DFT-PBE predicts that the (101) surface of NaBi in P4/mmm (8.5 Å film) has a surface energy of 0.28 J/m2.